Computed values

At the LAK level, ordered MoS0.5Se0.5Te in P3m1 (+1.5% biaxial strain in the (0001) plane) (remark: doubtful: the gap is so narrow that the bands may be crossed or inverted) shows a computed band gap of 0.13 eV.
At the PBE0@PBE level, B6N5P in R32 shows a computed band gap of 3.28 eV.
According to PBE, CuLi2As in Fm-3m has a computed band gap of 0.00 eV.
At the r2SCAN level, Pd3Fe2Mn in Pmmm shows a computed band gap of 0.00 eV.